[a dielectric-dependent hybrid with spin–orbit coupling] BaTiO3/BaSnO3 heterojunction grown on Sr0.5Ca0.5ZrO3(001): hole barrier from the first layer into the second = 0.819 eV, computed first layer's gap = 3.09 eV, computed second layer's gap = 3.39 eV
[a dielectric-dependent hybrid with spin–orbit coupling] SrSnO3/PbSnO3 heterojunction grown on SrHfO3(001): hole barrier from the first layer into the second = -1.16 eV, computed first layer's gap = 4.11 eV, computed second layer's gap = 3.03 eV
[HSE06 with spin–orbit coupling] Mg0.125Zn0.875O/Mg0.25Cd0.125Zn0.625O on GaN(0001) (remark: this method failed a lab check: barrier for holes): hole barrier from the first layer into the second = 0.121 eV
[a dielectric-dependent hybrid with spin–orbit coupling] K0.5Na0.5TaO3/BaSnO3 heterojunction grown on PrScO3(001): hole barrier from the first layer into the second = 0.358 eV, computed first layer's gap = 3.76 eV, computed second layer's gap = 3.55 eV